DFT results

Formula, Space group, Theory, Computed band gap [eV], experimental value
P4O10, R3, GW (G0W0 from r2SCAN), 10.0, P4O10 (amorphous): optical gap 8.6 eV (UV absorption edge)